Calculated properties

Q: What does r²SCAN give for Al3 Cu2 in P3̄m1 (sheared by +2.4% between the [112̄0] and [0001] axes) (remark: without LO-TO splitting)?
A: The highest phonon wavenumber at q = 0 (without LO–TO splitting) is 361 cm^-1.